Simulation summary

In the lab, undoped GeSe2 (amorphous) shows an optical gap of 2.24 eV (298 K, approximate). When Pt on the Ge site (PtGe) in GeSe₂ (I4̄2d) (1 in every 16 substituted) is calculated with HSE, the calculated widest band gap in the vicinity of the Fermi level is 0.980 eV, the calculated occupied-unoccupied gap is 0.980 eV, the total spin magnetic moment of the cell is 2 μB and the maximum spin magnetic moment on a single atom is 0.520 μB.

We ran DFT-LDA on a 2D slab of Nb₂WS₄Se₂ (Cm) (thickness 1 layer) (remark: doubtful: it includes the strain energy of another functional's geometry) and found that its enthalpy of formation is -0.99 eV per atom.

When a neutral missing In atom (VIn) (site 1 of 2) in Au₂In₂BiSb (P4̄m2) (pure-element reservoirs, 24-atom supercell) is calculated with GGA-PBEsol, the E_form is 1.07 eV.

When Ta₃VMn₂Os₂ (I4mm) is calculated with MS-PBEl (remark: doubtful: it includes the strain energy of another functional's geometry), the enthalpy of formation is -0.28 eV per atom.

When a neutral Br vacancy in a sheet of ScOBr (24-atom cell, from the pure elements) is calculated with BLYP (remark: doubtful: it includes the strain energy of another functional's geometry), the E_form is 3.31 eV.

When CrFe₂Al (P4/mmm) is calculated with r²SCAN (remark: doubtful: the cells may be in different spin or electronic states, so their differences needn't come from the stated change), the DOS near E_F (about ±0.4 eV) is 0.702 states/eV per atom, the spin polarization near E_F is 78.15 % and the maximum spin magnetic moment on a single atom is 1.451 μB.

We ran r²SCAN on TiCuAl₂ (P1) and found that its DOS near E_F (about ±0.4 eV) is 0.608 states/eV per atom.

We ran GGA-PBEsol on a (100)-oriented surface of TiCoNiZn (I4̄m2) (5.8 Å thick layer) and found that its vacuum work function is 4.38 eV.